First-principles data

## CdCl2·2H2O (No. 12)
HSE results
theoretical min. direct gap: 5.27 eV
theoretical band gap with SOC: 5.22 eV

## C19H16O3 (No. 2)
HSE results
theoretical min. direct gap: 2.35 eV
theoretical band gap with SOC: 2.35 eV

## AgN2HO6 (No. 15)
r²SCAN+rVV10 results
theoretical min. direct gap: 3.15 eV

## PaTl2KBr8 (No. 10)
HSE results
theoretical min. direct gap: 2.08 eV
theoretical band gap with SOC: 1.89 eV
theoretical direct gap E_g,dir with spin-orbit coupling included: 1.92 eV

## C15H15Br2Cu2N3O3 (No. 2)
HSE results
theoretical min. direct gap: 2.29 eV
theoretical band gap with SOC: 2.28 eV

## Na2NbReO6 (P21/c)
HSE results
theoretical min. direct gap: 0.58 eV

## Ti3La3O8Se2 (No. 11)
HSE results
theoretical min. direct gap: 1.76 eV

## ScNiKCl6 (No. 149)
HSE results
theoretical min. direct gap: 4.91 eV

## LiMoO6As (No. 33)
HSE results
theoretical min. direct gap: 4.13 eV
theoretical band gap with SOC: 4.10 eV

## InZnCsCl4 (No. 11)
HSE results
theoretical min. direct gap: 3.72 eV
theoretical band gap with SOC: 3.66 eV

## Mn2Ra2OSe2F2 (No. 139)
HSE results
theoretical min. direct gap: 3.14 eV
theoretical band gap with SOC: 2.61 eV

## Ti2Zn2BaO7 (No. 44)
HSE results
theoretical min. direct gap: 4.64 eV
theoretical band gap with SOC: 4.05 eV